{"compound": "OH-terminated monoclinic HfO₂(1̄11) (2.3 terminal and 2.3 bridging OH nm⁻²)", "system": "reaction O-H* + MoO2Cl2 → O-MoO2Cl* + HCl at a full inhibitor layer of (dimethylamino)trimethylsilane (bound by SiMe3(NMe2) + H* → SiC3H9* + C2H7N; 3.1 per nm²), less one molecule per cell,, 1.31 nm² cell", "method": "optB88-vdW//r2SCAN+rVV10", "remark": "not checked against measurements; the reference layer relaxed to a lower form", "reaction energy from the separated reactants to the adsorbed products [eV]": -1.03, "ΔE_rxn (separated reactants → separated products) [eV]": -0.74}
{"compound": "native oxide of molybdenum, modeled as amorphous MoO₃ with 4.1 OH per nm²", "system": "reaction [C4H9O3P]H* + Hf(NMe2)4 → [C4H9O3P]Hf(NMe2)3* + HNMe2 (Hf(NMe2)4 = tetrakis(dimethylamido)hafnium) at a full inhibitor layer of butylphosphonic acid (bound by BuPO3H2 + OH* → PC4H10O3* + H2O; 3.4 per nm²), less one molecule per cell,, 1.46 nm² cell", "method": "rev-vdW-DF2//r2SCAN+rVV10", "remark": "not checked against measurements; its electronic state is in doubt; may be too low, as electrons probably enter the slab's coarsely sampled conduction band; one patch of a glass that a learned potential made; the reference layer relaxed to a lower form", "ΔE_rxn (separated reactants → separated products) [eV]": -1.84}
{"compound": "Cu2O(100) with 5.6 bridging OH per nm² (a model of copper's native oxide), carrying the product of O-H* + WCl5 → O-WCl4* + HCl", "system": "reaction WCl4* + H2 → WHCl3* + HCl, 1.43 nm² cell", "method": "r2SCAN+rVV10", "remark": "not checked against measurements", "activation barrier relative to the adsorbed state [eV]": 1.05, "apparent barrier (transition state vs. separated reactants) [eV]": 0.97, "reaction energy from the separated reactants to the adsorbed products [eV]": 0.83, "ΔE_rxn (separated reactants → separated products) [eV]": 1.28, "energy cost of desorbing the volatile by-product [eV]": 0.45}
{"compound": "amorphous Si₃N₄ surface with 4.3 NH₂ nm⁻² and 4.3 NH nm⁻²", "system": "H2O adsorbed on a full inhibitor layer of octylphosphonic acid (bound by OctPO3H2 + NH2* → PC8H18O3* + NH3; 4.3 per nm²), 1.16 nm² cell, gas at 10 Pa", "method": "transition-state theory on optB88-vdW//r2SCAN+rVV10", "remark": "r2SCAN+rVV10 missed its lab check on layers' densities and losses; one patch of a glass that a learned potential made; the slab has a lower form", "base-10 logarithm of the equilibrium fractional coverage of the intact adsorbate at 250 °C, without reactions": -11.8}